Calculated properties

formula	space group	functional	result
rhombohedral Np₂O₄F	R-3m	r2SCAN meta-GGA	dNN(Np–O) 2.24 Å; dNN(Np–F) 2.27 Å
trigonal CeCuPH	P-3m1	r2SCAN meta-GGA	dNN(Cu–H) 1.67 Å; dNN(Cu–P) 2.35 Å; dNN(Ce–H) 2.36 Å; dNN(Ce–P) 2.98 Å
triclinic La₂Y₃Mg	P-1	r2SCAN meta-GGA	dNN(Y–Mg) 3.21 Å; dNN(La–Mg) 3.24 Å
rhombohedral CsK₂SbI₆	R3	r²SCAN+rVV10	dNN(Sb–I) 3.02 Å; dNN(K–I) 3.43 Å; dNN(Cs–I) 3.69 Å